{"compound": "H diffusion along the Σ19 (116)[1-10] symmetric tilt grain boundary in bcc Mo", "method": "RPBE", "remark": "the same calculation in r2SCAN missed its lab check", "energy of substitutional H relative to the lowest-energy H configuration there [eV]": 0.92, "interstitial hydrogen energy relative to the most stable hydrogen state there [eV]": 0.00}
{"compound": "H diffusion along the Σ11 (113)[1-10] symmetric tilt grain boundary in fcc Cu", "method": "GGA-PBEsol", "remark": "the same calculation in r2SCAN missed its lab check", "energy of substitutional H relative to the lowest-energy H configuration there [eV]": 0.92, "interstitial hydrogen energy relative to the most stable hydrogen state there [eV]": 0.00}